{"formula": "Al-terminated C2/m CuAl(001) under a thin melt-quenched Al2O3 layer", "case": "layer of 51 atoms per nm², mean of 2 samples, cut with its top layer 0.22 Å above the next (Al) layer, termination variant 1, 146 Å² surface cell, cell with β = 125°", "xc": "r2SCAN", "remark": "a learned potential made the layer; the bare face reconstructs in this cell", "mean distance between added Al atoms and their bonded Al neighbors in the substrate [Å]": 2.74, "mean interatomic distance of bonded Al–O pairs linking added atoms and substrate [Å]": 1.84}
{"formula": "NiAl(110) (CsCl structure type) with a single Al atom adsorbed per surface supercell", "case": "slab cell with in-plane area A = 93 Å^2", "xc": "r2SCAN", "mean distance between added Al atoms and their bonded Al neighbors in the substrate [Å]": 2.77, "mean interatomic distance of bonded Ni–Al pairs linking added atoms and substrate [Å]": 2.33}